DFT results

We ran HSE06 on a P dopant on a N site (PN) in Al₇GaN₈ (space group #8) (ordered alloy, substitution at a 2a site surrounded by 3 aluminum and 1 gallium atoms, on average 1.91 Å away) and found that its PL FWHM (300 K, electron capture, initial charge +1) is 0.53 eV.
We ran HSE06 on a Mo dopant on a Ga site (MoGa) in β-Ga₂O₃ (at the 4i position with 4 O nearest neighbours at 1.85 Å on average) and found that its PL FWHM (300 K, electron capture, initial charge +3) is 0.77 eV.
We ran HSE06 on a W dopant on an Y site (WY) in trigonal YOF and found that its emission linewidth at 300 K for hole capture by the +1 charge state is 0.79 eV.
When a Cr dopant on a Si site (CrSi) in 4H-SiC (at the 2b Wyckoff position with 4 C nearest neighbours, average distance 1.89 Å) is calculated with HSE06 (remark: this method missed its lab check on levels), the emission linewidth at 300 K for hole capture by the -1 charge state is 0.45 eV.
We ran DD-RSH-CAM on Sn on Se's site in γ-InSe (space group R3m) (on the 3a site with 3 In neighbours at a mean 2.65 Å) and found that its emission linewidth at 300 K for hole capture by the -1 charge state is 0.24 eV.
When a substitutional Y atom (YC) in C (space group #227) is calculated with DD-RSH-CAM (remark: not converged with the cell's size; this method missed its lab check on levels), the PL FWHM (300 K, electron capture, initial charge 0) is 0.40 eV.
We ran HSE06 on a vanadium dopant on a Ti site in anatase (TiO₂) (remark: this method missed its lab check on levels) and found that its emission linewidth at 300 K for hole capture by the 0 charge state is 0.69 eV.
We ran DD-RSH-CAM on a Sn dopant on a S site (SnS) in rhombohedral MoS₂ (lattice site of multiplicity 3 and Wyckoff letter a, bonded to 3 Mo, bond lengths averaging 2.40 Å) and found that its PL FWHM (300 K, electron capture, initial charge 0) is 0.17 eV.
We ran DD-RSH-CAM on Ru on Al's site in α-Al2O3 (space group R-3c) and found that its emission linewidth at 300 K for hole capture by the -1 charge state is 0.79 eV.
When an Y dopant on a Ti site (YTi) in tausonite (TiSrO₃) is calculated with HSE06 (remark: not checked against measurements), the PL FWHM (300 K, electron capture, initial charge 0) is 0.74 eV.
We ran DD-RSH-CAM on a H interstitial (Hᵢ) in tetragonal TiPbO₃ (remark: a lower state may be missing; this method missed its lab check on levels) and found that its emission linewidth at 300 K for hole capture by the 0 charge state is 0.74 eV.
When a Ru interstitial (Ruᵢ) in wurtzite CdS (space group #186) is calculated with DD-RSH-CAM (remark: a lower state may be missing; this method missed its lab check on levels), the PL FWHM (300 K, electron capture, initial charge +3) is 0.29 eV.